Simulation summary

According to rev-vdW-DF2, an adlayer of dmbd on Al/Ru-terminated RuAl(110) (1.77 nm² cell, dmbd: 2,3-dimethylbutadiene) (remark: not checked against measurements) has an average adsorption energy per adsorbate at a coverage of 0.6 nm⁻² (negative if bound) of -2.28 eV, an average adsorption energy per adsorbate at a coverage of 1.1 nm⁻² (negative if bound) of -2.28 eV, an average adsorption energy per adsorbate at a coverage of 1.7 nm⁻² (negative if bound) of -2.21 eV, an average adsorption energy per adsorbate at a coverage of 2.3 nm⁻² (negative if bound) of -2.17 eV and an average adsorption energy per adsorbate at a coverage of 3.9 nm⁻² (negative if bound) of -0.94 eV.
According to rev-vdW-DF2, an adlayer of cod on Al/Cu-terminated η2-CuAl(001) (axes b < c < a) (1.48 nm² cell, cod: 1,5-cyclooctadiene) (remark: not checked against measurements; a forced packing, past saturation) has an average adsorption energy per adsorbate at a coverage of 3.4 nm⁻² (negative if bound) of -0.86 eV and an average adsorption energy per adsorbate at a coverage of 4.1 nm⁻² (negative if bound) of -0.15 eV.
According to RPBE//rev-vdW-DF2, a CH₃ adlayer on Al-terminated D0₂₃ ZrAl₃(110) (surface cell area 1.47 nm²) (remark: not checked against measurements; the surface itself rearranges; at best metastable in rev-vdW-DF2; may be far too high, as forms that rebuild the surface were set aside) has an average adsorption energy per adsorbate at a coverage of 12.2 nm⁻² (negative if bound) of -0.93 eV.
According to optB88-vdW//rev-vdW-DF2, CO-covered Si/Ti-terminated Ti₅Si₃(0001) (surface cell area 1.44 nm²) (remark: not checked against measurements; the surface itself rearranges; at best metastable in rev-vdW-DF2) has an average adsorption energy per adsorbate at a coverage of 15.3 nm⁻² (negative if bound) of -0.87 eV.
At the r2SCAN+rVV10//rev-vdW-DF2 level, an adlayer of AlF on Rh(100) (1.16 nm² cell) (remark: not checked against measurements) shows an average adsorption energy per adsorbate at a coverage of 12.0 nm⁻² (negative if bound) of -4.42 eV and an average adsorption energy per adsorbate at a coverage of 13.8 nm⁻² (negative if bound) of -4.30 eV.